compound	system	method	remark	initial-state O 1s binding energy relative to the average for oxygen in the defect-free film [eV]	initial-state contribution to the O 1s binding energy shift, referenced to the same atom with no defect present [eV]
melt-quenched amorphous InGaZnO4 (quench rate 270 K/ps)	O atom (neighbours Ga at 1.85 Å (which has 4 O), Ga at 1.85 Å (4 O), In at 2.26 Å (5 O); 2.37 Å from the defect) at an O vacancy (charge +2; the missing O was bonded to 2 Ga and 1 Zn; nearest metals Ga at 2.1 Å, Ga at 2.7 Å, Zn at 2.7 Å, Ga at 3.4 Å and Zn at 3.9 Å)	DFT (r2SCAN)	not checked against measurements; a learned potential made the glass; without the cell's charged background, about 0.2 eV higher per unit of positive charge; with the core hole its sign may differ	0.70	0.64